Calculations on SnCSi2O8 in No. 5 ((001) biaxial strain, ε_∥ = -2.25%, ε_⊥ = 0) with SCAN (remark: doubtful) yield a hole mass (harmonic mean over directions) of 3.443 m_e.